| Compound | Case | Functional | Remark | net growth per cycle of rhodium at a deposition temperature of 400 °C [atoms/nm²] |
|---|---|---|---|---|
| Rh growth on the Rh(211) surface by thermal ALD with Rh(EtCp)(cod)/N₂H₄ cycles | doses: 10 Pa for 2 s then 100 Pa for 10 s, with 5 s purges, cod: 1,5-cyclooctadiene | a mean-field microkinetic model on optB88-vdW//rev-vdW-DF2 (worse than guessing on published processes) | this model missed its lab check; every site acts as a step edge in the model; the precursor already loosens a ligand as it lands; the model has no sink for the precursor's carbon, so any that stays limits growth; self-limited growth | 1.1 |